[hybrid DFT (HSE06)] InGa5N2As4 (space group Pm, #6): calculated E_gap (HOMO-LUMO) = 0.000 eV
[HSE06+D3(BJ)] NbVO5 (space group C2/m, #12), titanium substituting for niobium (Ti_{Nb}), substituted fraction x = 1/6: calculated E_gap (HOMO-LUMO) = 2.216 eV, cell spin magnetic moment = 1 μ_B, maximum local spin moment = 0.710 μ_B
[rVV10] Sn3Ge2S5Se5 (space group P1, #1), phosphorus substituting for sulfur (P_{S}) (site 2 of 5), substituted fraction x = 1/10: calculated E_gap (HOMO-LUMO) = 0.000 eV
[r²SCAN0] GaAl7N7As (space group Pm, #6): calculated E_gap (HOMO-LUMO) = 1.637 eV
[r²SCAN0] orthorhombic CaZrO3 (space group Pnma), Mo substituting for Ca, 1 in 8: calculated E_gap (HOMO-LUMO) = 3.512 eV, cell spin magnetic moment = 4 μ_B, maximum local spin moment = 2.590 μ_B
[DFT (PBEsol)] In5Ga2P2As5 (space group Cm, #8), germanium substituting for phosphorus (Ge_{P}) (next to 1 Ga and 3 In), substituted fraction x = 1/6: calculated E_gap (HOMO-LUMO) = 0.000 eV
[DFT (PBEsol)] CsRbC2 (space group Pnma), neutral C vacancy, 32-atom cell: calculated E_gap (HOMO-LUMO) = 0.508 eV
[DFT (r2SCAN)] HfO2 (space group P42/nmc, #137), iron substituting for hafnium (Fe_{Hf}), x_Fe = 12.5%: calculated E_gap (HOMO-LUMO) = 0.643 eV
[DFT (LDA)] Ge9Si7 (space group Cm, #8), neutral vacancy on the germanium sublattice (V_{Ge}) (site 4 of 9), supercell size: 48 atoms: calculated E_gap (HOMO-LUMO) = 0.000 eV
[hybrid DFT (HSE06)] ZrSnS2Se2 (space group Cm, #8), tantalum substituting for tin (Ta_{Sn}) (5-fold site), substituted fraction x = 1/4: calculated E_gap (HOMO-LUMO) = 0.000 eV
[DFT (PBEsol)] Cu2HgGeS3Te (space group Cm, #8), antimony substituting for tellurium (Sb_{Te}), substituted fraction x = 1/4: calculated E_gap (HOMO-LUMO) = 0.000 eV
[hybrid DFT (HSE06)] TiSn3S4Se4 (space group C2, #5), neutral vacancy on the selenium sublattice (V_{Se}) (site 1 of 2), supercell size: 24 atoms: calculated E_gap (HOMO-LUMO) = 0.151 eV
[hybrid DFT (HSE06)] Al7P2As3Sb2 (space group R3m, #160), neutral aluminum-on-arsenic antisite defect (Al_{As}) (site 1 of 3), supercell size: 56 atoms: calculated E_gap (HOMO-LUMO) = 0.000 eV
[DSH] CaV2O5 (space group Pmmn, #59), aluminum substituting for vanadium (Al_{V}), substituted fraction x = 1/8: calculated E_gap (HOMO-LUMO) = 3.716 eV, cell spin magnetic moment = 0.000 μ_B, maximum local spin moment = 0.824 μ_B
[hybrid DFT (HSE06)] Hg7Se2Te5 (space group Cm): calculated E_gap (HOMO-LUMO) = 0.000 eV
[HSE06+D3(BJ)] ZrI2Cl (space group Amm2, #38), neutral iodine-on-chlorine antisite defect (I_{Cl}), supercell size: 32 atoms: calculated E_gap (HOMO-LUMO) = 0.791 eV
[DFT (r2SCAN)] In5GaP4Sb2 (space group Cm), neutral In vacancy (site 1 of 5), 36-atom cell: calculated E_gap (HOMO-LUMO) = 0.000 eV
[HISS] CsZn2BO3Cl2 (space group R32, #155), neutral boron interstitial (B_{i}), supercell size: 36 atoms: calculated E_gap (HOMO-LUMO) = 2.623 eV, cell spin magnetic moment = 1 μ_B, maximum local spin moment = 0.114 μ_B
[HISS] 6H-SiC, molybdenum substituting for silicon (Mo_{Si}) (site 3 of 3), substituted fraction x = 1/24: calculated E_gap (HOMO-LUMO) = 1.904 eV, cell spin magnetic moment = 2 μ_B, maximum local spin moment = 1.207 μ_B
[r²SCAN+D3(BJ)-ATM] Al5NAs3Sb (space group Cm, #8), tellurium substituting for arsenic (Te_{As}) (site 1 of 3), substituted fraction x = 1/18: calculated E_gap (HOMO-LUMO) = 0.000 eV
[DFT (PBEsol)] In3Ga4P5As2 (space group Cm, #8), neutral vacancy on the phosphorus sublattice (V_{P}) (site 4 of 5), supercell size: 42 atoms (remark: doubtful: it relaxed to a cell whose proportions differ from the given one's by over 8%): calculated E_gap (HOMO-LUMO) = 0.000 eV
[DFT (LDA)] RbK3Na2Bi2 (space group P3m1), neutral K vacancy (next to 4 Bi, 1 K, 3 Na and 3 Rb), 32-atom cell: calculated E_gap (HOMO-LUMO) = 0.000 eV
[DFT (LDA)] CuHg2AlTe4 (space group Pmn21), As substituting for Te (site 1 of 3), 12.5% As: calculated E_gap (HOMO-LUMO) = 0.000 eV
[DFT (r2SCAN)] In5AlP5Sb (space group P3m1, #156), neutral indium-on-phosphorus antisite defect (In_{P}) (site 2 of 5), supercell size: 48 atoms: calculated E_gap (HOMO-LUMO) = 0.000 eV